DFT results

| compound | symmetry | case | method | remark | result |
|---|---|---|---|---|---|
| KSnFI$_2$ | No. 11 | -1.5% equibiaxial strain in (001) | DFT-LDA | - | elastic strain energy 1.417 meV atom⁻¹; direction-averaged in-plane stress σ$_{ip}$ (positive for tension) -0.529 GPa |
| zirconium niobium tantalum germanide (ZrNbTa$_2$Ge$_2$) | No. 99 | - | PET-OMAD-S (machine-learned potential) | without LO-TO splitting | highest-frequency Γ mode without LO–TO splitting 255 1/cm |
| Ba3CoO6 | C2/m | - | optB86b-vdW | doubtful: it includes the strain energy of another functional's geometry | enthalpy of formation -2.10 eV atom⁻¹ |
| SbSeCl | No. 160 | - | RPA@r2SCAN | doubtful: it includes the strain energy of another functional's geometry | enthalpy of formation -0.52 eV atom⁻¹ |
| Na$_4$Au$_2$PSb | No. 38 | - | PET-OMat-S (machine-learned potential) | - | volume per atom 24.4 Å³/atom |
| Ba-Sr-Zn compound BaSr$_3$Zn$_2$ | No. 99 | - | hybrid DFT (HSE06) | - | electronic DOS in a window of about ±0.2 eV centered on the Fermi energy 0.838 states/eV per atom; polycrystalline shear modulus in the Voigt-Reuss-Hill approximation 11.73 GPa; Hill-averaged Young's modulus 28.30 GPa; elastic constant C$_{11}$ 38.87 GPa; elastic constant C$_{12}$ 4.64 GPa; elastic constant C$_{13}$ 8.23 GPa |
| La-Cu-Ga compound LaCu$_4$Ga | No. 65 | - | DFT (PBEsol) | - | electronic DOS in a window of about ±0.2 eV centered on the Fermi energy 0.496 states/eV per atom; polycrystalline shear modulus in the Voigt-Reuss-Hill approximation 43.29 GPa; Hill-averaged Young's modulus 114.9 GPa; isotropically averaged Drude plasma energy 4.892 eV; orientationally averaged ρλ figure of merit 11.51 10⁻¹⁶ Ω m²; isotropic Poisson ratio (VRH) 0.327 |
| indium gallium aluminum arsenide (InGa$_2$AlAs$_4$) | No. 160 | - | HISS+SOC | - | calculated E$_g$^dir 1.176 eV |
| Ca-Ru-Al compound CaRu$_2$Al$_3$ | No. 123 | - | OFR2 | - | enthalpy of formation -0.48 eV atom⁻¹ |
| gallium aluminum arsenide (GaAl$_3$As$_4$) | No. 156 | - | rev-vdW-DF2 | without LO-TO splitting | highest-frequency Γ mode without LO–TO splitting 370 1/cm |
| Sr-Pd-Au compound SrPd$_2$Au$_4$ | No. 139 | - | hybrid DFT (HSE06) | doubtful: it includes the strain energy of another functional's geometry | enthalpy of formation -0.45 eV atom⁻¹ |
| WTi4C5 | I4/m | - | PET-OMAD-S (machine-learned potential) | - | bulk modulus B 272 GPa |
| erbium indium sulfide (Er$_2$In$_2$S) | No. 166 | - | SevenNet-l3i5 (machine-learned potential) | without LO-TO splitting | highest-frequency Γ mode without LO–TO splitting 314 1/cm |
| 2H-Ag | - | +6.75% [0001]/[11-20] shear strain | DFT (r2SCAN) | - | lowest zone-centre optic mode frequency (negative when imaginary) 57.88 1/cm |
| beryllium zinc mercury sulfide (Be$_2$ZnHgS$_4$) | No. 111 | +0.5% equibiaxial strain in (001) | GLLB-SC | - | calculated E$_g$^dir 3.158 eV |
| BaPbNb$_2$N$_2$O$_4$ | No. 107 | - | DFT (r2SCAN) | - | ⟨ε$_∞$⟩ 6.072; orientationally averaged refractive index in the long-wavelength limit 2.464 |